Calculated properties

Compound, Symmetry, Theory, Incompressibility [GPa]
BaMgPF, P4/nmm, LDA, 60